| compound | system | theory | remark | ¹¹⁵In quadrupole coupling C_Q (eQV_zz/h) [MHz] | asymmetry parameter η of the electric field gradient tensor |
|---|---|---|---|---|---|
| amorphous ternary oxide containing indium and gallium in a mole ratio of 2 to 1 | In atom (with a share of the trapped electrons; neighbours O at 2.18, 2.23, 2.24, 2.29 and 2.47 Å; nearest metal In at 2.87 Å; 3.51 Å from the defect) at interstitial H (charge -1; as a hydroxyl; nearest metals Ga at 2.4 Å, In at 2.5 Å, In at 2.7 Å, In at 2.7 Å and In at 2.8 Å) | HSE06 on r2SCAN geometries | such values missed their lab check, which had only other elements; a learned potential made the glass; metals trap two of the electrons, and in HSE06 such forms are almost never as stable as charge +1; the sign means little, as η is near 1 | 210 | 0.96 |